First-principles data

| formula | system | functional | transition-state C–H bond length for the bond being broken [angstrom] | rigid-slab imaginary frequency at the first-order saddle point, given as a positive number [cm^-1] | net Bader charge of the adsorbate at the transition state [e] | zero-point energy correction to the forward activation energy [eV] |
|---|---|---|---|---|---|---|
| reaction RuCp2* → Ru(cyclo[CCHCHCHCH])(Cp)* + H* on Ru(0001) precovered with 1.3 (Cp) per nm² | simulation cell of 1.59 nm² in the surface plane | rev-vdW-DF2 | 1.47 | 731 | -0.20 | -0.20 |